r²SCAN+rVV10 run on HgSnGeAs2 (Imma) finished: shear modulus = 21 GPa, Young's modulus of elasticity = 56 GPa
r²SCAN run on YNiHfN3 (P4/nmm) finished: ρ_calc = 8.73 g/cm^3, formation energy with respect to competing phases = 310 meV/atom, cohesive energy per atom = 6.00 eV/atom, density of states at the Fermi level = 0.24 per eV per atom
HSE06 run on CuFe5O8 (P2/c) finished: calculated lowest direct bandgap = 1.54 eV, ρ_calc = 5.23 g/cm^3, formation energy with respect to competing phases = 46 meV/atom
HSE06 run on monoclinic LaBi₅O₉ (Cm) finished: calculated lowest direct bandgap = 2.13 eV